DFT results

Crystal & Space group & Case & Method & Remark & Result \\
\hline
a parallel bilayer of CdI2-type CaBr2 in AbC CaB stacking & - & sites lettered from the bottom, anions in capitals & HSE06-D3(BJ) on r²SCAN+rVV10 geometries & not checked against measurements; sensitive to the layer spacing, which this method didn't relax & energy relative to AbC AbC stacking 91.41 meV per unit cell \\
galena (PbS) & Fm-3m & Pd on Pb's site, with the pure elements as reservoirs & HSE06 & a hybrid suits this metal reservoir poorly; not checked against measurements & formation energy with Fermi level in mid gap 1.10 eV; most stable charge with Fermi level in mid gap -2 e; formation energy with Fermi level at valence band top (charge 0) 1.37 eV; formation energy with Fermi level at valence band top (charge -2) 1.91 eV \\